First-principles data

HSE06 on r2SCAN geometries run on a-InGaZnO (In:Ga:Zn = 1:2:1), O atom (bonded to 1 In, 1 Ga and 2 Zn; 3.30 Å from the defect) at an O vacancy (charge 0; the missing O was bonded to 1 In, 1 Ga and 1 Zn; nearest metals Ga at 1.7 Å, Zn at 1.7 Å, In at 2.9 Å, Ga at 3.1 Å and Ga at 3.2 Å) (remark: such values missed their lab check; a learned potential made the glass; includes a lasting rearrangement of the glass) finished: quadrupole coupling C_Q of ¹⁷O = 2.56 MHz